First-principles data

| crystal | symmetry | case | functional | result |
|---|---|---|---|---|
| double perovskite Sr₂CaIrO₆(1 0 1̄) slab | - | O termination above O | r²SCAN | sphere-integrated magnetisation of the outermost iridium atoms 1.03 μ_B |
| CePdIn₄(0 1 0) slab | Cmcm | half a layer of In termination above In | r²SCAN | work function φ 4.1 eV |